Calculated properties

crystal; symmetry; functional; atomic volume [Å³/atom]
tetragonal CrAl₂; I4₁/amd; DFT-PBEsol; 14.1
triclinic Al₂Te₂ClI; P1; HSE06+D3; 36.5